DFT results

- 3C-SiC [F-43m], Re-for-C substitution (ReC): DFT-HSE06 shortest Re–Si separation, defect charge +3 2.26 Å, off-center displacement of Re (charge state +3) 0.96 Å, shortest Re–Si separation, defect charge +2 2.23 Å, off-center displacement of Re (charge state +2) 0.95 Å, shortest Re–Si separation, defect charge +1 2.21 Å, off-center displacement of Re (charge state +1) 1.00 Å